According to r2SCAN, substitutional Se on the N site at a pure-screw threading dislocation (b = c) in hexagonal GaN (No. 186) (b = [0001], u = [0001], lowest-energy core of those found, linear defect density 1/(10.4 Å)) has a distance from Se to its nearest atom (at the core, charge +1) of 1.86 Å, a Löwdin charge of Se (at the core, charge +1) of 0.45 e, a distance of its best site from the core's centre (charge +1) of 0.3 Å and an excess Voronoi volume of its best site in the clean core (charge +1) of -3.9 %.